| crystal | system | method | remark | solute segregation energy to the energetically preferred site from a substitutional site in bulk NiAl (negative if bound) [eV] |
|---|---|---|---|---|
| Cu-for-Al substitution at the NiAl(110)‖w-AlN(000-1) (N-terminated) coincidence interface | one solute atom per 0.93 nm², matched at 8:11 surface cells, rotated by 12.4°, AlN strained by 3.7% and -2.7% | r²SCAN | not checked against measurements; an idealized interface, with no sites tried inside the AlN | -0.32 |